DFT results

formula, case, method, remark, result
polar orthorhombic (space group No. 29) Hf0.5Zr0.5O2 co-substituted with Gd (12.5% of cation sites) and Si (6.25% of cation sites) plus compensating O-site vacancies (3.12% of O sites), "stress-free, one quasi-random Hf13Zr13Gd4Si2O62 cell, lowest unconstrained path found for polarization reversal in 32 formula units", r²SCAN, not checked against measurements; a more distorted form of the stress-free polar phase is lower, polarization switching barrier 82.9 meV per formula unit
polar orthorhombic (Pca21) Hf0.5Zr0.5O2 with S on 3.12% of the anion sites, "stress-free, one quasi-random Hf16Zr16O62S2 cell, uniform polarization reversal with oxygen crossing the cation planes, through Pbcm", LDA, not checked against measurements, "polarization switching barrier 105.7 meV per formula unit; E_reversed − E_initial (dopants fixed in place) 1.4 meV per formula unit; c-axis spontaneous polarization, half the polarization change on switching 59.3 μC/cm²"
polar Pca2₁ ZrO2 with cation-site Nb and anion-site N fractions of 12.5% and 6.25% respectively, "stress-free, one quasi-random Zr28Nb4O60N4 cell, uniform polarization reversal with the polar and spacer layers swapping roles", LDA, not checked against measurements, "polarization switching barrier 66.7 meV per formula unit; E_reversed − E_initial (dopants fixed in place) 36.5 meV per formula unit; c-axis spontaneous polarization, half the polarization change on switching 59.9 μC/cm²"
wz-GaN with a cation-site Y concentration of 33.3%, "(0001) film at +1% biaxial strain, one quasi-random Ga32Y16N48 cell, lowest unconstrained path found for polarization reversal in 48 formula units", r²SCAN, not checked against measurements, polarization switching barrier 48.9 meV per formula unit
wz-GaN with a cation-site B concentration of 8.33%, "stress-free, one quasi-random Ga44B4N48 cell, lowest unconstrained path found for polarization reversal in 48 formula units", r2SCAN+rVV10, not checked against measurements, polarization switching barrier 116.5 meV per formula unit
polar orthorhombic (Pca21) ZrO2 with Ca on 3.12% of the cation sites and compensating vacancies on 1.56% of the O sites, "(001) film at -3% biaxial strain, one quasi-random Zr31CaO63 cell, lowest unconstrained path found for polarization reversal in 32 formula units", r²SCAN, not checked against measurements; the path passes a structure below both polar states, polarization switching barrier 20.6 meV per formula unit
polar orthorhombic (Pca21) HfO2 with Er on 6.25% of the cation sites and compensating vacancies on 1.56% of the O sites, "stress-free, one quasi-random Hf30Er2O63 cell, lowest unconstrained path found for polarization reversal in 32 formula units", r²SCAN, not checked against measurements, polarization switching barrier 56.1 meV per formula unit
polar orthorhombic (Pca21) Hf0.5Zr0.5O2 with Ca on 3.12% of the cation sites and compensating vacancies on 1.56% of the O sites, "(111) film at +3% biaxial strain, one quasi-random Zr16Hf15CaO63 cell, lowest unconstrained path found for polarization reversal in 32 formula units", r2SCAN+rVV10, not checked against measurements; the saddle is unconfirmed, polarization switching barrier 6.7 meV per formula unit
"polar orthorhombic (Pca21) HfO2 with Al on 3.12% of the cation sites, Gd on 3.12% of the cation sites and compensating vacancies on 1.56% of the O sites", "stress-free, one quasi-random Hf30AlGdO63 cell, lowest unconstrained path found for polarization reversal in 32 formula units", r²SCAN, not checked against measurements, polarization switching barrier 42.4 meV per formula unit
wurtzite AlN with Sc on 25% of the cation sites, "(0001) film at +1% biaxial strain, one quasi-random Al36Sc12N48 cell, uniform polarization reversal through the layered hexagonal structure", r2SCAN+rVV10, not checked against measurements, polarization switching barrier 215.5 meV per formula unit; E_reversed − E_initial (dopants fixed in place) 3.9 meV per formula unit
polar orthorhombic (Pca21) Hf0.5Zr0.5O2 with Co on 3.12% of the cation sites and compensating vacancies on 1.56% of the O sites, "stress-free, one quasi-random Zr16Hf15CoO63 cell, lowest unconstrained path found for polarization reversal in 32 formula units", PBEsol, not checked against measurements, polarization switching barrier 43.3 meV per formula unit
"HfO2:C (Pca2₁, C on 6.25% of cation sites)", "stress-free, one quasi-random Hf30C2O64 cell, uniform polarization reversal with oxygen crossing the cation planes, through Pbcm", HSE06 on r2SCAN+rVV10 geometries, not checked against measurements, polarization switching barrier 285.8 meV per formula unit
"Hf0.5Zr0.5O2 (polar orthorhombic, No. 29) doped with Gd and Nb on 12.5% and 12.5% of the cation sites respectively", "stress-free, one quasi-random Hf12Zr12Gd4Nb4O64 cell, uniform polarization reversal through the tetragonal structure", HSE06 on r2SCAN+rVV10 geometries, not checked against measurements, polarization switching barrier 24.0 meV per formula unit
polar orthorhombic (Pca21) ZrO2 with Ti on 9.38% of the cation sites, "stress-free, one quasi-random Zr29Ti3O64 cell, uniform polarization reversal with the polar and spacer layers swapping roles", HSE06 on r2SCAN+rVV10 geometries, "not checked against measurements; the band's highest image may be no saddle; may be too low, as this method's own top may lie elsewhere; another path to the same state is lower", polarization switching barrier 16.0 meV per formula unit
"polar orthorhombic (Pca21) ZrO2 with Y on 6.25% of the cation sites, Ti on 3.12% of the cation sites and compensating vacancies on 1.56% of the O sites", "stress-free, one quasi-random Zr29Y2TiO63 cell, uniform polarization reversal through the tetragonal structure", r²SCAN, not checked against measurements, "polarization switching barrier 21.5 meV per formula unit; E_reversed − E_initial (dopants fixed in place) 0.2 meV per formula unit; c-axis spontaneous polarization, half the polarization change on switching 46.1 μC/cm²"
polar orthorhombic (space group No. 29) HfO2 co-substituted with Gd (6.25% of cation sites) and Sc (6.25% of cation sites) plus compensating O-site vacancies (3.12% of O sites), "stress-free, one quasi-random Hf28Gd2Sc2O62 cell, lowest unconstrained path found for polarization reversal in 32 formula units", r2SCAN+rVV10, not checked against measurements, polarization switching barrier 38.0 meV per formula unit